crystal, symmetry, system, functional, maximum distance from H to its first-shell neighbors [Å], change in cell volume [%]
PHF2, "P212121, orthorhombic", at 1.5 GPa, r²SCAN+D3(BJ), 1.403, -8.264